Simulation summary

Crystal  Symmetry  Case  Method  Remark  Result
orthorhombic MgO4VZn  No. 74  -  r2SCAN  -  mean interatomic distance between zinc and its 6 nearest neighbouring atoms 2.094 angstrom
monoclinic Mg3Ru2Y4(110) slab  No. 10  film thickness 10.2 Å  SG4  -  calculated energy gap 0.0 eV
tetragonal Mo2PdV3(110) slab  No. 123  film thickness 8.7 Å  PBEsol  -  DOS within ~0.2 eV of E_F 1.050 states/eV per atom
tetragonal AuSrZn3(100) slab  No. 107  film thickness 4.3 Å  vdW-DF3-opt1  -  WF 3.4 eV
HfPdAs  P-62m  (10-10) surface, 11.5 Å film  r²SCAN+SOC  -  WF 3.9 eV
tetragonal Au3Ba2GeSn4  No. 115  neutral Sn vacancy defect (site 2 of 3), supercell of 30 atoms  r2SCAN  -  average outward relaxation of the first-neighbor shell around the defect 0.108 angstrom; max. displacement of host atoms 0.135 angstrom
K2HfTaO6  Fm-3m  La substituting for K, 1 in 8  HISS  -  DOS within ~0.4 eV of E_F 0.242 states/eV per atom
tetragonal Ge3LaOs(100) slab  No. 107  film thickness 8.8 Å  rMS-RPBEl  doubtful: it includes the strain energy of another functional's geometry  surface energy σ 1.2 J/m^2
tetragonal Cd4S4TeZn(100) slab  No. 119  film thickness 8.3 Å  LDA  doubtful: it includes the strain energy of another functional's geometry  surface energy σ 0.4 J/m^2
orthorhombic Sc2Te3 (scandium(III) telluride)  No. 71  neutral F interstitial, 45-atom supercell, Te-rich conditions  PET-MAD-S 1.6 (machine-learned potential)  doubtful  E_form -3.2 eV
monoclinic Ag2SO3 (silver sulfite)  No. 14  (001) surface, film thickness 4.7 Å  WC  doubtful: it includes the strain energy of another functional's geometry  surface energy σ 0.3 J/m^2
rhombohedral CuFeSb(11-20) slab  No. 160  film thickness 4.1 Å  PBEsol+DMFT  -  largest persistent d-electron local moment in the paramagnet 2.871 Bohr magnetons; largest instantaneous d-shell magnetic moment 2.958 Bohr magnetons
AgCd2TlS4  I-42m  -  SOGGA  -  heat of formation -0.3 eV/atom
T′-type La326  -  S-for-O substitution (4-fold site), 1/18 substitution  r2SCAN  doubtful: the cells may be in different spin or electronic states, so their differences needn't come from the stated change  substitution energy E_sub 3.9 eV
rock-salt niobium monocarbide  -  Fe-for-Nb substitution, 1/27 substitution  HSE12s  -  DOS within ~0.4 eV of E_F 0.282 states/eV per atom; spin polarisation near the Fermi level -4.17 %; net spin magnetic moment per cell 4.593 Bohr magnetons; largest local spin magnetic moment μ_spin 3.893 Bohr magnetons
trigonal CoFe3Mn2  No. 164  -  PBEsol+DMFT  -  largest persistent d-electron local moment in the paramagnet 1.821 Bohr magnetons; largest instantaneous d-shell magnetic moment 2.633 Bohr magnetons
HfZr2TaN4  P3m1  neutral Zr vacancy (site 1 of 2), 32-atom cell  HSE06  -  DOS within ~0.4 eV of E_F 0.168 states/eV per atom
monoclinic Al5As8Ga2In  No. 8  -  GW (G0W0 from r²SCAN)  -  calculated widest gap in the density of states around E_F 1.851 eV; calculated HOMO-LUMO energy gap ΔE_HL 1.851 eV
SrLaCuSe3  P21/m  -  PET-OMAD-S (machine-learned potential)  without LO-TO splitting  highest phonon wavenumber at q = 0 (without LO–TO splitting) 183 cm^-1
tetragonal Al2Pd5Pt  No. 139  -  RPA@r²SCAN  doubtful: the cell and its end members may not have kept one structure  energy of mixing ΔE_mix (reference states: Pt3Al and Pd3Al, both in space group Pm-3m) -23.25 meV/atom
Ir3Ti4  -  film with its surfaces parallel to the (10-10) planes, ≈13 Å thick, Ti → Zr substitution at the outermost Ti sites  HISS  -  calculated energy gap 0.0 eV
orthorhombic AgAl2SiSr  No. 44  -  PET-OMat-S (machine-learned potential)  -  heat of formation -0.3 eV/atom
rhombohedral Ba2Ga6PdPt  No. 166  -  vdW-DF2  -  DOS within ~0.4 eV of E_F 0.337 states/eV per atom
tetragonal MoTi5Zn4(110) slab  No. 123  film thickness 6.7 Å  HISS  -  DOS within ~0.2 eV of E_F 0.580 states/eV per atom
monoclinic AgCdGaTe4Zn  No. 6  -  vdW-DF2  -  arithmetic mean of the Voigt and Reuss shear moduli 10.87 GPa; Hill Young's modulus E_H 28.99 GPa; highest Gamma-point phonon wavenumber of the calculated cell 183.3 cm^-1; Poisson's ratio from the Hill-averaged bulk and shear moduli 0.334; polycrystalline longitudinal sound velocity 2.950 km s⁻¹; transverse elastic wave velocity in the polycrystal 1.472 km s⁻¹
cubic CoSe2 (cobalt diselenide)  No. 227  (001) surface, film thickness 11.9 Å  LDA  -  WF 5.4 eV
hexagonal BCaSi  No. 187  C-for-B substitution, 8.33% C doping  r2SCAN  -  lattice constant a 3.528 angstrom; lattice constant c 4.375 angstrom; avg. dopant–NN distance (3 neighbors) 1.980 angstrom; relative change in volume per atom -0.961 %
WRh3  Pmmn  (100) surface, 6.5 Å film  r²SCAN+SOC  doubtful: it includes the strain energy of another functional's geometry  surface energy σ 2.7 J/m^2
hexagonal Mg5Zn3  No. 193  Ni-for-Zn substitution, 1/12 substitution  SevenNet-l3i5 (machine-learned potential)  -  substitution energy E_sub -0.3 eV
trigonal GaSc3Zn2  No. 164  Zr-for-Sc substitution (8-fold site), 1/18 substitution  OFR2  -  DOS within ~0.4 eV of E_F 0.670 states/eV per atom
monoclinic Al3GaIn2SeTe5  No. 8  -  r²SCAN+D3(BJ)  -  calculated energy gap 1.7 eV
hexagonal Ba2SiSnZn2(11-20) slab  No. 187  film thickness 6.7 Å  PBEsol  -  WF 3.4 eV